formula; symmetry; method; remark; result
orthorhombic lanthanum monosilicide (LaSi); Cmcm; DFT (r2SCAN); the magnetic order is undecided; "maximum local magnetic moment 0.07 μB; μ0M 0.03 T; abs(P(EF)) 19 %"
Hg5GaP2O; P-1; r2SCAN+rVV10; -; formation energy from the elements -0.40 eV per atom